{"formula": "(1̄11)-oriented monoclinic HfO₂ after surface hydroxylation (2.3 × 10¹⁴ terminal and 2.3 × 10¹⁴ bridging OH groups/cm²)", "case": "surface O atom (bonded to 2 Hf, and to Al of the adsorbate; 0.7 Å below the adsorbate-free surface's top heavy atom) beside the adsorbed product of the step O-AlMeCl* + H2O → O-AlCl(OH)* + CH4 (earlier: AlMe2Cl monomer binds at O-H and loses Me as CH4), coverage 0.76 per nm²", "xc": "PBEsol ΔSCF on r2SCAN+rVV10 geometries", "remark": "its lab check passed, but had no case like this; the product may have lower forms", "E_B(O 1s) (adsorbate-free surface E_vac = 0, calibrated to one experimental line) [eV]": 535.42, "O 1s core-level shift with respect to the substrate line [eV]": 0.07}
{"formula": "hydroxylated α-quartz SiO₂(101̄0) with 7.6 vicinal silanol groups per nm²", "case": "surface O atom (bonded to H and Si, and to Al of the adsorbate; donating an H bond to O; 0.1 Å below the adsorbate-free surface's top heavy atom) beside intact adsorbed AlCl3, coverage 0.76 per nm²", "xc": "HSE06 ΔSCF on r2SCAN+rVV10 geometries", "remark": "its lab check passed, but had no case like this", "E_B(O 1s) (adsorbate-free surface E_vac = 0, calibrated to one experimental line) [eV]": 539.43, "O 1s core-level shift with respect to the substrate line [eV]": 1.34}
{"formula": "surface-hydroxylated (0001) α-Al₂O₃ (areal density of bridging OH = 15.3 nm⁻²)", "case": "surface O atom (bonded to H and 2 Al, and to Ga of the adsorbate; 0.1 Å above the adsorbate-free surface's top heavy atom) beside the adsorbed product of the step O-H* + O-GaEt2* → (O)2GaEt* + C2H6 (earlier: GaEt3 binds at O-H and loses Et as C2H6), coverage 0.73 per nm²", "xc": "PBEsol ΔSCF on r2SCAN+rVV10 geometries", "remark": "its lab check passed, but had no case like this; the product may have lower forms", "E_B(O 1s) (adsorbate-free surface E_vac = 0, calibrated to one experimental line) [eV]": 536.74, "O 1s core-level shift with respect to the substrate line [eV]": 2.40}
{"formula": "OH-terminated anatase TiO₂(001) (4.7 terminal OH nm⁻²)", "case": "surface O atom (bonded to 2 Ti, and to Zr of the adsorbate; 1.3 Å below the adsorbate-free surface's top heavy atom; one of 2 alike) beside the adsorbed product of the step O-H* + Zr(NMe2)4 → O-Zr(NMe2)3* + HNMe2, coverage 0.78 per nm²", "xc": "r2SCAN ΔSCF on r2SCAN+rVV10 geometries", "remark": "its lab check passed, but had no case like this; the real surface's full reconstruction is left out; the product may have lower forms", "E_B(O 1s) (adsorbate-free surface E_vac = 0, calibrated to one experimental line) [eV]": 535.46, "O 1s core-level shift with respect to the substrate line [eV]": -0.20, "initial-state contribution to the O 1s core-level shift relative to the substrate peak [eV]": -0.30, "final-state (screening) contribution to the O 1s binding energy shift from the substrate line [eV]": 0.10}
{"formula": "a-Ta₂O₅ (4.7 OH/nm²)", "case": "surface O atom (bonded to 2 Ta; 2.0 Å below the adsorbate-free surface's top heavy atom) beside the adsorbed product of the step O-H* + O-AlEt2* → (O)2AlEt* + C2H6 (earlier: AlEt3 monomer binds at O-H and loses Et as C2H6), coverage 0.79 per nm²", "xc": "HSE06 ΔSCF on r2SCAN+rVV10 geometries", "remark": "its lab check passed, but had no case like this; one small patch, and a learned potential made the glass; the surface is metastable, as it has a lower form; the product may have lower forms", "E_B(O 1s) (adsorbate-free surface E_vac = 0, calibrated to one experimental line) [eV]": 534.95, "O 1s core-level shift with respect to the substrate line [eV]": -0.37}
{"formula": "hydroxylated monoclinic ZrO2(-111), with 4.5 bridging OH per nm²", "case": "surface O atom (bonded to H and Zr, and to Ga of the adsorbate; 0.9 Å above the adsorbate-free surface's top heavy atom) beside intact adsorbed GaEt3, coverage 0.75 per nm²", "xc": "r2SCAN ΔSCF on r2SCAN+rVV10 geometries", "remark": "its lab check passed, but had no case like this; a bond of the surface opens", "E_B(O 1s) (adsorbate-free surface E_vac = 0, calibrated to one experimental line) [eV]": 535.99, "O 1s core-level shift with respect to the substrate line [eV]": 1.33, "initial-state contribution to the O 1s core-level shift relative to the substrate peak [eV]": 0.26, "final-state (screening) contribution to the O 1s binding energy shift from the substrate line [eV]": 1.07}
{"formula": "bare hexagonal La2O3(0001)", "case": "surface O atom (bonded to 4 La; 0.8 Å below the adsorbate-free surface's top heavy atom) beside intact adsorbed HfCl4, coverage 0.83 per nm²", "xc": "PBEsol ΔSCF on r2SCAN+rVV10 geometries", "remark": "its lab check passed, but had no case like this; a little less sure, as it converged slowly", "E_B(O 1s) (adsorbate-free surface E_vac = 0, calibrated to one experimental line) [eV]": 533.32}
{"formula": "Ru(0001) with one hcp-bound O atom per four top-layer Ru atoms (2×2 periodicity)", "case": "O atom (in CH3O; bonded to C, and to 3 Ru of the surface) of the adsorbed product of the step MeOH → OMe* + H* (MeOH dissociates at a bond to H), coverage 0.99 per nm²", "xc": "PBEsol ΔSCF on r2SCAN+rVV10 geometries", "remark": "the product may have lower forms", "O 1s BE (vs. E_F, one-point calibration to experiment) [eV]": 531.66}
{"formula": "adsorbate-free wurtzite-type ZnO(101̄0)", "case": "surface O atom (bonded to Mo of the adsorbate; 4.5 Å above the adsorbate-free surface's top heavy atom) beside reacted MoF6 (split into F5MoO (with O from the slab, on Zn) and F (on Zn)), coverage 0.75 per nm²", "xc": "PBEsol ΔSCF on r2SCAN+rVV10 geometries", "remark": "its lab check passed, but had no case like this; other products may be lower; less sure, as electrons probably drifted into a level that the hole pulls down", "E_B(O 1s) (adsorbate-free surface E_vac = 0, calibrated to one experimental line) [eV]": 537.15, "O 1s core-level shift with respect to the substrate line [eV]": 1.54}
{"formula": "amorphous InGaZnO4 with 6.9 OH per nm²", "case": "O atom (in C6H15O3Ti; bonded to C and Ti) of the adsorbed product of the step O-Ti(OiPr)3* + H2O → O-Ti(OH)(OiPr)2* + iPrOH (earlier: Ti(OiPr)4 binds at O-H and loses OiPr as iPrOH), coverage 0.86 per nm²", "xc": "PBEsol ΔSCF on r2SCAN+rVV10 geometries", "remark": "its lab check passed, but had no case like this; one small patch, and a learned potential made the glass; the surface is metastable, as it has a lower form; the product may have lower forms", "E_B(O 1s) (adsorbate-free surface E_vac = 0, calibrated to one experimental line) [eV]": 535.98, "O 1s core-level shift with respect to the substrate line [eV]": 1.33}